At the G0W0@ωB97X-D3(BJ)//ωB97X-D3(BJ) level, gaseous Ga(EtCp) (name: (ethylcyclopentadienyl)gallium) (remark: not checked against measurements) shows a binding energy of the occupied level numbered 14 from the HOMO, degenerate sets counted once of 20.3 eV, a binding energy of the occupied level numbered 15 from the HOMO, degenerate sets counted once of 22.2 eV, a binding energy of the occupied level numbered 16 from the HOMO, degenerate sets counted once of 22.3 eV, a binding energy of the occupied level numbered 17 from the HOMO, degenerate sets counted once of 24.8 eV, a binding energy of the occupied level numbered 18 from the HOMO, degenerate sets counted once of 25.1 eV and a binding energy of the occupied level numbered 19 from the HOMO, degenerate sets counted once of 26.9 eV.
According to r²SCAN molecular dynamics, a primary N recoil in Si2N2O (sinoite, lattice axes ordered c < b < a, site with 3 bonds to Si, 200-atom cell, 0 K, primary knock-on directed roughly 3° off one of its bonds, towards the atom at its other end, 3° from the nearest bond direction, 167° from the c axis, line passing 0.1 Å from the Si atom 1.7 Å ahead, single MD trajectory, recoil energy 74 eV) has a d_min(O–Si) reached in the cell of 1.40 Å and a closest approach between any two silicon atoms in the cell of 1.83 Å.
At the LAK on r²SCAN geometries level, an O atom (bonded to 3 Ga at 1.86 to 1.92 Å) in amorphous Ga-Zn-O with Ga:Zn = 2:1 (defect-free, melt-quenched sample 5) (remark: such values missed their lab check; a learned potential made the glass) shows an oxygen-17 quadrupolar coupling C_Q of 4.97 MHz.
At the r²SCAN+rVV10 level, the etch step (*O)SiF3 + ClF3(g) → *OClF2 + SiF4(g) (ClF3 breaking the last Si-O back bond; once the site has reacted with 1 HF) on (0001) face of alpha-quartz SiO2 bearing 9.7 geminal silanols per square nanometer (A_cell = 1.44 nm²) shows a change in perpendicular dipole moment per cell from the starting surface to the end of the step (positive towards the vacuum, any evolved gas removed) of -0.15 e Å.
At the r²SCAN-D4//ωB97X-D3(BJ) level, the protonolysis reaction AlF3(g) + PH3(g) → Al(PH2)F2(g) + HF(g) shows a heat of reaction ΔH at 298 K of 123.6 kJ/mol.
According to GGA-PBEsol, N diffusion along the Σ7 (21-30)[0001] symmetric tilt grain boundary in hcp Ru (remark: the same calculation in r2SCAN missed its lab check) has a ΔE_seg (reference: most stable solute site in bulk Ru, negative = segregation favored) of -1.75 eV.
According to HSE, a nitrogen vacancy complexed with a hafnium-on-silicon substitution in β-Si3N4 (on N bonded to 3 Si at 1.73 Å on average, magnetization 1 μB per cell at charge +2 and 0 μB per cell at charge +1) (remark: one charge is never the lowest (negative U); one vibration describes it poorly; such barriers missed their lab check, and real ones can be far lower) has a classical hole trapping barrier from configuration-coordinate potential energy curves, defect charge +1 before capture of 0.35 eV.
According to DD-r²SCAN, a titanium-on-boron substitution in BN [F-43m] (energetically preferred configuration in each charge state) (remark: not checked against measurements) has a principal value of the isotropic elastic dipole tensor, P, for q = -1 and EF = E_VBM (positive = expansive) of 34.4 eV.
According to HSE, zinc on the aluminum site near the interface of a-Al2O3 on a-InGaZnO4 (a-Al2O3 side, 2.0 Å from interface 2, site with 4 O nearest neighbors) (remark: one site in one model; shallow levels aren't counted) has a lowest-formation-energy charge state with the Fermi level at the valence band edge of amorphous InGaZnO4 of 1 e and a stable charge state at the CBM of amorphous InGaZnO4 of -1 e.
According to HISS, O vacancy with 2 added Cl atoms near the amorphous SiO2/amorphous InGaZnO4 interface (at a depth of 1.3 Å in amorphous InGaZnO4 from interface 1) (remark: one site in one model; a metastable level in HSE06; the glass itself may hold the carrier; includes a wider rearrangement of the stack; its depth differs with its charge; the same calculation in HSE06 missed its lab check) has a thermodynamic transition level ε(+2/+1) relative to the valence band maximum of amorphous InGaZnO4 of 2.78 eV.
At the PBEsol ΔSCF on r²SCAN+rVV10 geometries level, a surface N atom (bonded to 5 Ta, and to Ti of the adsorbate; 0.6 Å below the adsorbate-free surface's top heavy atom) beside intact adsorbed Ti(OiPr)4 on clean cubic TaN(100) in a distorted geometry (coverage 0.65 × 10¹⁴ cm⁻²) (remark: its lab check passed, but had no case like this; the thin slab distorts; the surface is metastable, as it has a lower form; the slab is probably too thin, so it may be 0.4 eV off) shows a N 1s binding energy (referenced to the Fermi level, calibrated to one measured line) of 398.50 eV and a nitrogen 1s core-electron binding energy shift (ΔCEBE) from the same level in the substrate of -0.14 eV.
At the LDA + Kubo-Greenwood on PBEsol geometries level, a random distribution of Cu on the Ir sublattice of Ir [Fm-3m] (N_defects/N_sites = 12.0/100, static ions, directional average) shows a residual (zero-temperature) resistivity of 39.3 μΩ·cm and a specific residual resistivity of the defects ρ0/c of 3.3 μΩ cm per % of sites.
At the LDA level, tetragonal (P42/nmc) Hf0.25Zr0.75O2 with Gd on 6.25% of the cation sites and compensating vacancies on 1.56% of the O sites (stress-free, one quasi-random Zr23Hf7Gd2O63 cell) (remark: the same calculation in r2SCAN+rVV10 missed its lab check) shows an energy referenced to the polar Pca21 structure of -10.3 meV per formula unit.
According to HSE06//r²SCAN+rVV10, the reaction O(surface) + 2 HF(g) → 2 F(surface) + H2O(g) on surface obtained from bare rutile SnO2(110) by removing 1.6 O per nm² and incorporating 2 F for every O lost (1.29 nm² slab cell) (remark: not checked against measurements; sensitive to the slab's thickness) has a mean reaction energy between zero coverage and this coverage of -1.97 eV and an average reaction energy from 0.8 per nm² to this coverage of -2.03 eV.
According to r²SCAN, a free-standing 3.03 nm thick (111) film of OsAl [Pm-3m] (35 atomic layers, both faces Al-terminated, 300 K, current along [1-21]) (remark: not checked against measurements) has a ballistic conductance per unit width G/W of 34.4 G₀/nm, a conductance per unit cross-section in the ballistic limit of 0.880 ×10¹⁵ S/m², a per-area ballistic conductance ratio (G/A)/(G/A)_bulk of 0.645 and a relative conductivity σ/σ_bulk (constant-τ approximation, same τ for both) of 0.421.
According to r²SCAN on HSE06 geometries, Al on Hf's site next to Si on Hf's site in monoclinic HfO2 [P21/c] (charge 0, spin 1/2, about C1 symmetry) (remark: a lower, rearranged state exists) has a net spin magnetization summed over all Al sites of 0.00 electrons, a net spin magnetization summed over all Hf sites of -0.02 electrons, a net spin magnetization summed over all O sites of 1.02 electrons and a net spin magnetization summed over all Si sites of -0.01 electrons.
According to r²SCAN ΔSCF, Hf on Al's site next to interstitial N in wurtzite AlN [P63mc] (charge -2, atom: Hf with 5 N at 2.07 to 2.12 Å, part of the defect) (remark: such values missed their lab check, which had only other elements; the frozen core may make Hf's shifts 10 to 20% too large) has a ΔEB(Hf 4f) relative to Hf_Al (q = +1) of -2.36 eV, an initial-state contribution to the Hf 4f core-level shift relative to substitutional Hf on the Al site in charge state +1 of -2.22 eV and a final-state component of the Hf 4f CLS (vs. Hf_Al with q = +1) of -0.14 eV.
At the r²SCAN+rVV10 level, P42/nmc ZrO2 with Se replacing 3.12% of the anions (fully relaxed Zr32O62Se2 supercell) (remark: the tetragonal cell is distorted, and is tetragonal only on average; the cell is held, and may deform if free) shows an effective polar phonon frequency ω_eff of 203 cm-1.
At the transition-state theory on rev-vdW-DF2//r²SCAN+rVV10 level, the reaction GeH3CH3(g) → GeH2CH3* + H* (dissociative adsorption) at neighbouring atoms of two dimers in one row (bare Si and bare Si) on adsorbate-free Si(001)-(2×1) (in-plane supercell area 2.36 nm²) (remark: r2SCAN+rVV10 missed its lab check on barriers) shows a log10 of the rate constant in s⁻¹ from the adsorbed state at 400 °C of 9.5 and a log10 of the rate constant in s⁻¹ from the adsorbed state at 600 °C of 10.2.
According to r²SCAN-D4//ωB97X-D3(BJ), the reactant complex of the gas-phase abstraction Ru(acac)3 + CH3 → Ru(CH3C(O)CHC(CH2)O)(acac)2 + CH4 (triplet; acac: acetylacetonate) (remark: not checked against measurements) has a H_rel (298 K, separated reactants as zero) of -7.8 kJ/mol.
According to rev-vdW-DF2, an ordered monolayer of the phosphonic acid C6H2F5O3P (R-PO(OH)2 → RPO3H* + ½ H2, R = pentafluorophenyl) on bare Mo(110) (remark: not checked against measurements; a small difference, which magnifies errors) has a differential reaction energy per molecule from 2.86 to 3.58 molecules/nm² (negative = favorable) of -3.6 eV and a differential reaction energy per molecule from 3.58 to 4.09 molecules/nm² (negative = favorable) of -4.1 eV.
According to RPBE//r²SCAN+rVV10, the reaction Si-H* + MgCp2 → Si-Mg(C5H5)* + CpH (ligand exchange on a hydrogen-ended surface) on Si0.5Ge0.5(100)-(2×1), with one H on each dimer atom (1.22 nm² cell) (remark: not checked against measurements; one random arrangement of the alloy) has an activation barrier from the adsorbed state of 1.45 eV, an apparent activation energy (TS relative to the separated reactants) of 1.81 eV, a reverse barrier from the adsorbed products of 0.71 eV and an overall energy barrier including desorption (largest rise from any state to a later one) of 1.81 eV.
At the PBE0-D3(BJ)//ωB97X-D3(BJ) level, the ligand-exchange pathway from ZrH2Cl2 + SiH4 to ZrH3Cl + SiH3Cl in the gas phase (remark: not checked against measurements; the saddle lies below the separated products) shows a ΔH‡(298 K) relative to separated reactants on the singlet surface of 86.6 kJ/mol.
According to transition-state theory on RPBE with PBEsol's prefactor, isolated Fe(ads) at step B (triangular microfacet) of Hf(0001) (remark: the same calculation in r2SCAN+rVV10 missed its lab check on barriers; the adatom is metastable, as it's lower once it enters or rearranges the surface; functionals disagree on its spin; the prefactor is assumed, and may be tenfold off) has an exchange rate per path for step descent at 25 °C of 2.7e+07 s⁻¹, an exchange rate per path for step descent at 100 °C of 3.3e+08 s⁻¹, an exchange rate per path for step descent at 250 °C of 5.8e+09 s⁻¹ and an exchange rate per path for step descent at 400 °C of 2.8e+10 s⁻¹.